Simulation summary

amorphous InGaZnO₄ with a low mass density of 5.53 g cm⁻³, O atom (bonded to 2 Ga and 1 Zn; 2.91 Å from the defect) at an O vacancy (charge 0; the missing O was bonded to 1 In, 1 Ga and 1 Zn; nearest metals Zn at 1.4 Å, Ga at 1.7 Å, In at 1.9 Å, Zn at 2.8 Å and Zn at 3.4 Å) by HSE06 on r²SCAN geometries (remark: such values missed their lab check; a learned potential made the glass) => ¹⁷O NMR quadrupolar coupling parameter C_Q 5.84 MHz